With GFN1-xTB (tight binding), we obtain for In₄AlP₅ (space group I4̄m2, tetragonal) a C44 of 33.66 GPa, a Voigt-Reuss-Hill Poisson ratio ν_VRH of 0.332, a theoretical Vickers hardness (Hv, empirical model) of 3.950 GPa, an aggregate compressional wave velocity VP of 4.983 km/s, a vt (polycrystal) of 2.497 km/s and a θD from the mean sound velocity of 283.8 K.
With r2SCAN, we obtain for trirutile-type magnesium tantalate (uniaxially strained by +1.6% along [110]) (remark: without LO-TO splitting) a highest Γ-point phonon frequency of 880 cm⁻¹.
Calculations on Hf₂Si (dihafnium silicide) (space group I4/mcm, tetragonal) with SevenNet-l3i5 (machine-learned potential) yield a ΔEf of -0.74 eV/atom. In experiments on it, the formation enthalpy is -0.65 eV/atom (298 K).
With PBEsol, we obtain for NaLa₂TaS₄O₂ (space group P1, triclinic) (remark: doubtful) a directional harmonic mean hole mass ⟨1/mh*⟩⁻¹ of 0.698 m_0.
With PET-OMAD-S (machine-learned potential), we obtain for MgYRh₄ (space group F4̄3m, cubic) an aggregate compressional wave velocity VP of 5.395 km/s, a vt (polycrystal) of 2.801 km/s and a θD from the mean sound velocity of 367.3 K.
Calculations on CaTiF₆ (calcium hexafluorotitanate) (space group Fm3̄m, cubic) with PBEsol yield a ΔEf of -3.66 eV/atom.
Calculations on In (space group Cmcm) with PBEsol yield a cell parameter a of 3.535 Å, a cell length b of 5.527 Å, a unit-cell parameter c of 5.281 Å, a calculated density of 7.392 g cm⁻³ and a mean nearest-neighbour distance of 3.254 Å. Experiment gives In (face-centred tetragonal, I4/mmm) a density of 7.3 g/cm³ (293.2 K).
Calculations on Ba₆SrCa₂Zn₃ (space group Cmm2, orthorhombic) ((001)-plane biaxial strain: +3%, cell clamped out of plane) with r2SCAN (remark: without LO-TO splitting) yield a highest Γ-point phonon frequency of 133 cm⁻¹.
Calculations on NiIr₅ (space group P6̄m2, hexagonal) with HSE06 yield an electronic density of states near the Fermi level (within about 0.2 eV) of 0.893 states/eV per atom.
With HSE06+D3, we obtain for Bi₂STeCl₂ (space group P3m1, trigonal) (uniaxial strain ∥ [0001]: +2%, transverse dimensions constant) a lowest optical phonon frequency at Γ (imaginary shown as negative) of 13.55 cm⁻¹.
With TM, we obtain for Hf₂ZrCo₃Ni₃Ga₃ (space group Imm2, orthorhombic) an electronic density of states near the Fermi level (within about 0.4 eV) of 0.517 states/eV per atom, a spin polarization near the Fermi level of -11.77 % and a largest on-site spin moment of 1.223 μ_B.
With PBEsol, we obtain for NbRuRhCu (space group Pmmm) an electronic density of states near the Fermi level (within about 0.2 eV) of 0.919 states/eV per atom, a mean Fermi velocity ⟨vF⟩ of 2.808 10⁵ m/s, a GH of 105.8 GPa, a Young's modulus E in the Hill approximation of 278.3 GPa, a direction-averaged Drude plasma frequency of 4.502 eV and a ρ0λ averaged over transport directions of 9.026 10⁻¹⁶ Ω m².